First-principles data

HSE gives rhombohedral Li$_{3}$MgO (R$\bar{3}$m, rhombohedral) a near-Fermi-level density of states (DOS, window half-width ≈ 0.4 eV) of 0.367 states/eV per atom.
GGA-PBEsol gives orthorhombic Ti$_{5}$Pd (Cmmm, orthorhombic) a near-Fermi-level density of states (DOS, window half-width ≈ 0.4 eV) of 1.441 states/eV per atom, a G$_{H}$ of 34.90 GPa, a Hill Young's modulus E$_{H}$ of 96.26 GPa and a ν (Hill average) of 0.379.
HSE gives trigonal Y$_{3}$PdIn$_{5}$ (P31m, trigonal) a near-Fermi-level density of states (DOS, window half-width ≈ 0.4 eV) of 0.262 states/eV per atom.
HSE gives PtNiCu3 (C2) a near-Fermi-level density of states (DOS, window half-width ≈ 0.4 eV) of 0.399 states/eV per atom.
HSE predicts that a neutral Si-on-Ti antisite (site 2 of 4) in Ti4RuNi3Si4 (Pm) (24-atom cell) has a near-Fermi-level density of states (DOS, window half-width ≈ 0.4 eV) of 0.372 states/eV per atom.
r²SCAN+rVV10 gives a nickel-on-gold substitution in tetragonal Au$_{2}$In (I4/mmm, tetragonal) (1 in 18) a near-Fermi-level density of states (DOS, window half-width ≈ 0.4 eV) of 0.330 states/eV per atom.
r²SCAN predicts that hexagonal BaCaNi$_{4}$Ge$_{2}$ (P$\bar{6}$m2, hexagonal) has a near-Fermi-level density of states (DOS, window half-width ≈ 0.4 eV) of 0.595 states/eV per atom.
HISS predicts that a neutral nitrogen vacancy (site 3 of 5) in monoclinic Ta$_{3}$W$_{5}$C$_{3}$N$_{5}$ (Pm, monoclinic) (32-atom cell) has a near-Fermi-level density of states (DOS, window half-width ≈ 0.4 eV) of 0.269 states/eV per atom.
GGA-PBEsol gives rhombohedral Ca$_{2}$PtSi (R3m, rhombohedral) a near-Fermi-level density of states (DOS, window half-width ≈ 0.4 eV) of 0.674 states/eV per atom.
r²SCAN gives monoclinic Mg$_{2}$Pd$_{3}$AuZn$_{10}$ (Cm, monoclinic) a near-Fermi-level density of states (DOS, window half-width ≈ 0.4 eV) of 0.280 states/eV per atom and an excess enthalpy over a mechanical mixture of Immm MgPd$_{2}$Zn$_{5}$ and Immm MgAu$_{2}$Zn$_{5}$ of 1.423 meV atom⁻¹.
HSE predicts that a neutral yttrium vacancy in rhombohedral Y$_{2}$Rh$_{3}$Cu (R$\bar{3}$m, rhombohedral) (24-atom cell) (remark: doubtful: the average over energy may be far from the value at the Fermi level itself, and can even change the other way) has a near-Fermi-level density of states (DOS, window half-width ≈ 0.4 eV) of 0.521 states/eV per atom.
r²SCAN predicts that a zinc-on-titanium substitution (site 2 of 2) in tetragonal titanium trialuminide (TiAl$_{3}$) (I4/mmm, tetragonal) (25% Zn) has a near-Fermi-level density of states (DOS, window half-width ≈ 0.4 eV) of 0.440 states/eV per atom.
GAM predicts that a neutral gold vacancy in tetragonal AuAg$_{2}$In (P4/mmm, tetragonal) (32-atom cell) has a near-Fermi-level density of states (DOS, window half-width ≈ 0.4 eV) of 0.306 states/eV per atom.
rMS-RPBEl predicts that W substituting for Sc in ScZn2 (P-62m) (1 in 9) has a near-Fermi-level density of states (DOS, window half-width ≈ 0.4 eV) of 0.479 states/eV per atom.
HSE predicts that the neutral boron interstitial in rhombohedral Ti$_{2}$Ni$_{3}$Cu$_{3}$ (R32, rhombohedral) (32-atom cell) has a near-Fermi-level density of states (DOS, window half-width ≈ 0.4 eV) of 0.285 states/eV per atom.
vdW-DF2 gives a potassium-on-barium substitution (10-fold site) in monoclinic barium iridate (BaIrO$_{3}$) (C2/c, monoclinic) (1 in 6) a near-Fermi-level density of states (DOS, window half-width ≈ 0.4 eV) of 0.642 states/eV per atom.
HSE gives a silicon-on-arsenic substitution in trigonal BaSbAs (P3m1, trigonal) (1 in 9) a near-Fermi-level density of states (DOS, window half-width ≈ 0.4 eV) of 0.280 states/eV per atom.
GGA-PBEsol gives a neutral silicon vacancy in monoclinic SnGe$_{6}$Si (Cm, monoclinic) (32-atom cell) a near-Fermi-level density of states (DOS, window half-width ≈ 0.4 eV) of 0.186 states/eV per atom.
MN15-L gives rhombohedral Hf$_{2}$RuAl$_{3}$ (R$\bar{3}$m, rhombohedral) a near-Fermi-level density of states (DOS, window half-width ≈ 0.4 eV) of 0.708 states/eV per atom.
BEEF-vdW gives tetragonal Pd$_{5}$CuAs (P4/mmm, tetragonal) a near-Fermi-level density of states (DOS, window half-width ≈ 0.4 eV) of 0.598 states/eV per atom.
LDA gives a neutral ruthenium vacancy in tetragonal Ru$_{2}$IrSi$_{3}$ (P4/mmm, tetragonal) (24-atom cell) a near-Fermi-level density of states (DOS, window half-width ≈ 0.4 eV) of 0.409 states/eV per atom.
GGA-PBEsol predicts that Al substituting for Nb (7-fold site) in Nb5Se4 (I4/m) (1 in 15) has a near-Fermi-level density of states (DOS, window half-width ≈ 0.4 eV) of 0.518 states/eV per atom.
r²SCAN+SOC gives orthorhombic Pt$_{5}$Sn (Cmmm, orthorhombic) a near-Fermi-level density of states (DOS, window half-width ≈ 0.4 eV) of 0.723 states/eV per atom.
GGA-PBEsol gives Bi substituting for Sn in Sc4RuRh2Sn (R-3m) (1 in 4) a near-Fermi-level density of states (DOS, window half-width ≈ 0.4 eV) of 0.500 states/eV per atom.